First-principles data

Calculations on a shorted capacitor of polar (Pca21) ZrO2 (001) between Ti-ended TiN(111) electrodes (8 cation planes thick, rock-salt TiN strained to fit the film, abrupt single-domain model, polarization counted from cubic fluorite, with 1/2 F added for each outermost cation at its top interface, at the bottom electrode) with TASK on r²SCAN+rVV10 geometries (remark: the same calculation in r2SCAN+rVV10 missed its lab check; a band edge is near the Fermi level in r2SCAN+rVV10, so carriers may spill into the film; electrons in the film probably pin an interface's barrier; includes any change in the interface's bonding) yield an n-type Schottky barrier for P away from the electrode relative to P toward it of 0.89 eV. With r²SCAN+rVV10, we obtain for the short-circuited Ru(0001)/Pca2_1-ZrO2(111)/Ru(0001) heterostructure (6 cation planes thick, hcp Ru strained to fit the film, abrupt single-domain model, polarization counted from cubic fluorite, with 1/2 O removed for each outermost cation at its top interface, at the bottom electrode) (remark: this method missed its lab check; includes any change in the interface's bonding) an n-type Schottky barrier for P away from the electrode relative to P toward it of -0.28 eV and an effective electrode screening length (λ_eff) of -0.036 Å. Calculations on a slab of Pca2_1 ZrO2(001) in contact on both sides with the Si face of short-circuited CoSi2(001) electrodes (thickness = 8 cation planes, misfit strain applied to the fluorite-type CoSi2 electrodes, abrupt interfaces and a single domain assumed, polarization w.r.t. nonpolar cubic fluorite) with RPBE on r²SCAN+rVV10 geometries (remark: the same calculation in r2SCAN+rVV10 missed its lab check; includes any change in the interface's bonding) yield an n-type Schottky barrier for P away from the electrode relative to P toward it of -0.07 eV. With PBEsol with a finer k-mesh on r²SCAN+rVV10 geometries, we obtain for a shorted capacitor of polar (Pca21) Hf0.5Zr0.5O2 (001) between Ta-ended TaN(111) electrodes (8 cation planes thick, ordered alloy, rock-salt TaN strained to fit the film, abrupt single-domain model, polarization counted from cubic fluorite, with 1/2 O added and 1/2 H added for each outermost cation at its top interface, at the bottom electrode) (remark: the same calculation in r2SCAN+rVV10 missed its lab check; an electrode reconstructed; a band edge may be pinned at the Fermi level; includes any change in the interface's bonding) an n-type Schottky barrier for P away from the electrode relative to P toward it of -0.72 eV. With r²SCAN+rVV10, we obtain for the short-circuited Mo(110)/Pca2_1-HfO2(001)/Mo(110) heterostructure (8 cation planes thick, bcc Mo strained to fit the film, abrupt single-domain model, polarization counted from cubic fluorite, with 1/2 N added for each outermost cation at its top interface, at the top electrode) (remark: this method missed its lab check; includes any change in the interface's bonding) an n-type Schottky barrier for P away from the electrode relative to P toward it of 0.09 eV and an effective electrode screening length (λ_eff) of 0.007 Å. With r²SCAN+rVV10, we obtain for a shorted capacitor of polar (Pca21) Hf0.5Zr0.5O2 (001) between O-ended IrO2(100) electrodes (8 cation planes thick, ordered alloy, rutile IrO2 strained to fit the film, abrupt single-domain model, polarization counted from cubic fluorite, with 1 O added for each outermost cation at its top interface, at the top electrode) (remark: this method missed its lab check; carriers spilled into the film in r2SCAN+rVV10, so barriers and fields reflect a pinned band edge, not the interface; includes any change in the interface's bonding) an n-type Schottky barrier for P away from the electrode relative to P toward it of -1.21 eV and an effective electrode screening length (λ_eff) of -0.115 Å. Calculations on a ZrO2(001) thin-film capacitor (polar Pca21 phase, LaO-terminated LaNiO3(001) electrodes, short-circuited) (t = 8 cation planes, cubic perovskite LaNiO3 electrode adopting the film lattice, abrupt interfaces, monodomain, P counted from cubic fluorite) with r²SCAN+rVV10 (remark: this method missed its lab check; the electrode is strained by up to 5.7%; an electrode reconstructed; includes any change in the interface's bonding) yield an n-type Schottky barrier for P away from the electrode relative to P toward it of 0.37 eV and an effective electrode screening length (λ_eff) of 0.033 Å. Calculations on a shorted capacitor of polar (Pca21) Hf0.5Zr0.5O2 (001) between N-ended TiN(111) electrodes (8 cation planes thick, ordered alloy, rock-salt TiN strained to fit the film, abrupt single-domain model, polarization counted from cubic fluorite, with 1/2 H added for each outermost cation at its top interface, at the bottom electrode) with r²SCAN+rVV10 (remark: this method missed its lab check; an electrode reconstructed; includes any change in the interface's bonding) yield an n-type Schottky barrier for P away from the electrode relative to P toward it of -1.66 eV and an effective electrode screening length (λ_eff) of -0.096 Å. Calculations on the short-circuited Mo(110)/Pca2_1-Hf0.5Zr0.5O2(001)/Mo(110) heterostructure (8 cation planes thick, ordered alloy, bcc Mo strained to fit the film, abrupt single-domain model, polarization counted from cubic fluorite, with V in place of all the outermost cations and 1/2 O added for each outermost cation at its top interface, at the bottom electrode) with r²SCAN+rVV10 (remark: this method missed its lab check; sensitive to spin; includes any change in the interface's bonding) yield an n-type Schottky barrier for P away from the electrode relative to P toward it of 0.22 eV and an effective electrode screening length (λ_eff) of 0.018 Å. Calculations on a ZrO2(001) thin-film capacitor (polar Pca21 phase, SrO-terminated SrVO3(001) electrodes, short-circuited) (t = 8 cation planes, cubic perovskite SrVO3 electrode adopting the film lattice, abrupt interfaces, monodomain, P counted from cubic fluorite) with LDA on r²SCAN+rVV10 geometries (remark: the same calculation in r2SCAN+rVV10 missed its lab check; the electrode is strained by up to 6.3%; sensitive to spin; includes any change in the interface's bonding) yield an n-type Schottky barrier for P away from the electrode relative to P toward it of -0.58 eV. Calculations on a shorted capacitor of polar (Pca21) Hf0.5Zr0.5O2 (001) between O-ended RuO2(100) electrodes (8 cation planes thick, ordered alloy, rutile RuO2 strained to fit the film, abrupt single-domain model, polarization counted from cubic fluorite, with 1/2 O removed and 1/2 F added for each outermost cation at its top interface, at the top electrode) with PBEsol with a finer k-mesh on r²SCAN+rVV10 geometries (remark: the same calculation in r2SCAN+rVV10 missed its lab check; an electrode reconstructed; sensitive to spin; includes any change in the interface's bonding) yield an n-type Schottky barrier for P away from the electrode relative to P toward it of 0.83 eV. With PBEsol with a finer k-mesh on r²SCAN+rVV10 geometries, we obtain for a short-circuited metal-ferroelectric-metal capacitor with (001)-oriented Pca21 Hf0.5Zr0.5O2 and NbN(110) electrodes (8-cation-layer ordered-alloy film, NaCl-type NbN coherently strained to it, single domain, atomically abrupt interfaces, cubic fluorite as the polarization reference) (remark: the same calculation in r2SCAN+rVV10 missed its lab check; includes any change in the interface's bonding) an n-type Schottky barrier for P away from the electrode relative to P toward it of 1.44 eV. With TASK on r²SCAN+rVV10 geometries, we obtain for the short-circuited Re(0001)/Pca2_1-Hf0.5Zr0.5O2(111)/Re(0001) heterostructure (thickness: 6 cation planes, alloy: ordered, electrodes: hcp Re strained to the film, model: abrupt single-domain, P reference: cubic fluorite) (remark: the same calculation in r2SCAN+rVV10 missed its lab check; includes any change in the interface's bonding) an n-type Schottky barrier for P away from the electrode relative to P toward it of -0.14 eV. With LDA on r²SCAN+rVV10 geometries, we obtain for the short-circuited Ru(0001)/Pca2_1-HfO2(111)/Ru(0001) heterostructure (6 cation planes thick, hcp Ru strained to fit the film, abrupt single-domain model, polarization counted from cubic fluorite, with 1 O removed for each outermost cation at its top interface, at the top electrode) (remark: the same calculation in r2SCAN+rVV10 missed its lab check; includes any change in the interface's bonding) an n-type Schottky barrier for P away from the electrode relative to P toward it of 0.23 eV. With LDA on r²SCAN+rVV10 geometries, we obtain for a short-circuited ZrB2(0001)/Zn0.67Mg0.33O(0001)/ZrB2(0001) capacitor with a wurtzite film and Zr-terminated electrodes (thickness 8 cation planes, zigzag-chain ordered alloy (minority cation), AlB2-type ZrB2 electrodes strained to the film's lattice, monodomain) (remark: the same calculation in r2SCAN+rVV10 missed its lab check; an interface reacted; sensitive to the k-mesh; carriers spilled into the film in r2SCAN+rVV10, so barriers and fields reflect a pinned band edge, not the interface; includes any change in the interface's bonding) an n-type Schottky barrier for P away from the electrode relative to P toward it of -0.71 eV. Calculations on a short-circuited metal-ferroelectric-metal capacitor with (001)-oriented Pca21 Hf0.5Zr0.5O2 and RuAl(110) electrodes (8 cation planes thick, ordered alloy, CsCl-type RuAl strained to fit the film, abrupt single-domain model, polarization counted from cubic fluorite, with 1/2 O removed and 1/2 F added for each outermost cation at its top interface, at the top electrode) with RPBE on r²SCAN+rVV10 geometries (remark: the same calculation in r2SCAN+rVV10 missed its lab check; includes any change in the interface's bonding) yield an n-type Schottky barrier for P away from the electrode relative to P toward it of -0.70 eV. With r²SCAN+rVV10, we obtain for (0001)-oriented wurtzite Al0.67Sc0.33N between short-circuited titanium-terminated TiN(111) electrodes (8 cation planes thick, ordered alloy with zigzag chains of the rarer cation, rock-salt TiN strained to fit the film, single domain, with Si in place of all the outermost cations at its top interface, at the bottom electrode) (remark: this method missed its lab check; the electrode is strained by up to 5.6%; an interface reacted; carriers spilled into the film in r2SCAN+rVV10, so barriers and fields reflect a pinned band edge, not the interface; includes any change in the interface's bonding) an n-type Schottky barrier for P away from the electrode relative to P toward it of -1.24 eV and an effective electrode screening length (λ_eff) of -0.045 Å. Calculations on a metal–ferroelectric–metal stack (P4mm PbZr0.5Ti0.5O3 (001) film, TiN (001) electrodes, short-circuited) (16 cation planes thick, ending in (Zr,Ti)O2 below and PbO above, ordered alloy, rock-salt TiN strained to fit the film, abrupt single-domain model, at the bottom electrode) with r²SCAN+rVV10 (remark: this method missed its lab check; the electrode is strained by up to 5.5%; sensitive to spin; carriers spilled into the film in r2SCAN+rVV10, so barriers and fields reflect a pinned band edge, not the interface; electrons in the film probably pin an interface's barrier; includes any change in the interface's bonding) yield an n-type Schottky barrier for P away from the electrode relative to P toward it of 0.61 eV. With PBEsol on r²SCAN+rVV10 geometries, we obtain for a shorted capacitor of wurtzite Al0.67Sc0.33N (0001) on Pt(111) and under Pd(111) (8 cation planes thick, ordered alloy with zigzag chains of the rarer cation, fcc Pt and fcc Pd strained to fit the film, abrupt single-domain model, at the top electrode) (remark: the same calculation in r2SCAN+rVV10 missed its lab check; includes any change in the interface's bonding) an n-type Schottky barrier for P away from the electrode relative to P toward it of 0.22 eV. With PBEsol with a finer k-mesh on r²SCAN+rVV10 geometries, we obtain for a short-circuited metal-ferroelectric-metal capacitor with (001)-oriented Pca21 ZrO2 and WSi2(110) electrodes (8 cation planes thick, tetragonal WSi2 strained to fit the film, abrupt single-domain model, polarization counted from cubic fluorite) (remark: the same calculation in r2SCAN+rVV10 missed its lab check; the electrode is strained by up to 7.2%; includes any change in the interface's bonding) an n-type Schottky barrier for P away from the electrode relative to P toward it of -0.96 eV. With LDA on r²SCAN+rVV10 geometries, we obtain for the short-circuited TiC(111)/Pca2_1-HfO2(001)/TiC(111) heterostructure with each electrode terminated by its C plane (8 cation planes thick, rock-salt TiC strained to fit the film, single domain, polarization counted from cubic fluorite) (remark: the same calculation in r2SCAN+rVV10 missed its lab check; an electrode reconstructed; an interface reacted; includes any change in the interface's bonding) an n-type Schottky barrier for P away from the electrode relative to P toward it of -1.11 eV. With PBEsol on r²SCAN+rVV10 geometries, we obtain for a shorted capacitor of polar (Pca21) ZrO2 (001) between IrAl(110) electrodes (8 cation planes thick, CsCl-type IrAl strained to fit the film, abrupt single-domain model, polarization counted from cubic fluorite) (remark: the same calculation in r2SCAN+rVV10 missed its lab check; includes any change in the interface's bonding) an n-type Schottky barrier for P away from the electrode relative to P toward it of -0.39 eV. Calculations on a Pca2_1 ZrO2(111) ferroelectric capacitor with Pd(111) electrodes under short-circuit boundary conditions (6-cation-layer monodomain film, abrupt interfaces, face-centered cubic palladium strained to match, cubic fluorite as the polarization reference) with TASK on r²SCAN+rVV10 geometries (remark: the same calculation in r2SCAN+rVV10 missed its lab check; includes any change in the interface's bonding) yield an n-type Schottky barrier for P away from the electrode relative to P toward it of 0.16 eV.